Calculated properties

A dilute Co solute in orthorhombic PtSi in Pnma was studied in DFT-r2SCAN (remark: it replaces Pt), where its heat of solution at saturation equals -0.03 eV and its change of volume equals -6.9 Å³ per solute atom. A dilute solid solution of selenium in Ti5Ge3 in P63/mcm was studied in DFT-r2SCAN (remark: it replaces Ge), where its heat of solution at saturation equals 0.36 eV and its change of volume equals -0.9 Å³ per solute atom. Within DFT-r2SCAN, a dilute solid solution of silicon in Nb5Ba2O9 in P4/mmm (remark: it replaces Nb) is found to have a heat of solution at saturation of 1.87 eV and a change of volume of 1.7 Å³ per solute atom. Within DFT-r2SCAN, a dilute solid solution of zirconium in orthorhombic Ni2Si (remark: it replaces Si) is found to have a heat of solution at saturation of 1.88 eV and a change of volume of 10.4 Å³ per solute atom.